Computed values

Formula; Space group; Functional; Result
La2Pt6ZnP; Pmmn; DFT-r2SCAN; "5d orbital population per La atom (occupied states) 2.0; occupied La 5d band center relative to the Fermi level -3.41 eV; 4f orbital population per La atom (occupied states) 0.2; occupied La 4f band center relative to the Fermi level -2.70 eV; 5d orbital population per Pt atom (occupied states) 9.0; occupied Pt 5d band center relative to the Fermi level -3.59 eV"
BaMg2V2O8; R-3; r2SCAN shifted to the HSE06 gap; "refractive index perpendicular to the c axis at 589 nm 1.97; real part of the refractive index for E ∥ c at 589 nm 2.02"